Computed values

Pd4PtNiGe3 (P1), neutral missing germanium atom (site 1 of 3), 27-atom cell, from the pure elements | N12 (remark: doubtful: it includes the strain energy of another functional's geometry) | defect formation enthalpy ΔHf 3.03 eV
LaAl3O6 (C2/c), (001) surface, 5.4 Å film | HISS | calculated energy band gap 5.75 eV
(110)-oriented Cu2HgGeS2Te2 surface (Fmm2), 14.5 Å film | hybrid DFT (HSE06) (remark: doubtful: the cells may differ in a second way, such as a distortion that only some of them made, so their differences needn't come from the stated change) | valence band maximum below the vacuum level 5.57 eV
(11-20)-oriented Mg2CdHgSe4 surface (P3m1), 10.7 Å film | hybrid DFT (HSE06) | surface formation energy 0.31 J/m²
HfSn2SiO8 (I-4m2), neutral Si vacancy, 48-atom cell, from the pure elements | vdW-DF-cx (remark: doubtful: it includes the strain energy of another functional's geometry) | defect formation enthalpy ΔHf 13.57 eV
Cs2SrZn2Se4 (C2/m), (110) surface, 12.2 Å film | hybrid DFT (HSE06) | valence band maximum below the vacuum level 5.46 eV
CuInTe2 (R3m), neutral missing tellurium atom (next to 3 Cu and 1 In), 28-atom cell | DFT (r2SCAN) | mean density of states in a window of roughly ±0.4 eV centred on EF 0.101 states/eV per atom
Si3Ge2C (Cmc21) | DFT (r2SCAN) | crystallographic density Dx 3.989 g/cm3 | mean nearest-neighbor separation 2.074 Å | length of lattice vector a 10.87 Å | b 6.256 Å | unit-cell edge length c 5.915 Å | average distance between C and its 4 nearest neighbours 1.935 Å
Ta3Te5Se (Cm) | r²SCAN+D3(BJ) | mean density of states in a window of roughly ±0.4 eV centred on EF 0.362 states/eV per atom | arithmetic mean of the Voigt and Reuss shear moduli 26.58 GPa | modulus of elasticity (Hill average) 65.25 GPa | energy of mixing ΔE_mix (reference states: TaTe2 and TaSe2, both in space group C2/m) 1.503 meV/atom | νH 0.227
TiPt6Ga (P4/mmm), platinum-site iron (next to 2 Ga, 8 Pt and 2 Ti), 1 in 24 | HISS | mean density of states in a window of roughly ±0.4 eV centred on EF 0.259 states/eV per atom | spin polarization around the Fermi energy -18.09 % | total spin moment ms of the cell 5.336 μB | largest atomic spin magnetic moment 3.513 μB
Sc4Ta2BC3 (P1) | hybrid DFT (HSE06) | calculated energy band gap 0.00 eV
(11-20)-oriented Ni2CuAl4 surface (R-3m), 8.1 Å film | DFT (r2SCAN) | mean nearest-neighbor separation 2.413 Å | distance between the top and bottom atomic planes of the slab 6.263 Å | min. internuclear distance 2.332 Å